Calculated properties

crystal & space group & functional & result \\
\hline
ZrAuCu & No. 107 & DFT (PBEsol) & density of electronic states g(E) within roughly 0.2 eV on either side of the Fermi level 0.542 states/eV per atom; Fermi velocity averaged over the Fermi surface 2.308 10⁵ m/s; G_Hill 37.50 GPa; Young's modulus (Voigt–Reuss–Hill average) 104.1 GPa; elastic stiffness c11 163.7 GPa; elastic stiffness c12 153.2 GPa \\
Mn2AgAl3 & No. 123 & r2SCAN meta-GGA & cell volume per atom 14.3 Å³/atom \\